{"formula": "MoPd", "sg": "R-3m", "xc": "optB88-vdW", "remark": "doubtful: it includes the strain energy of another functional's geometry", "energy difference ΔE with respect to the Pmma phase [meV/atom]": 113.3}
{"formula": "germanium selenide (GeSe)", "sg": "F-43m", "xc": "r2SCAN+rVV10", "energy difference ΔE with respect to the Pmma phase [meV/atom]": 351.9}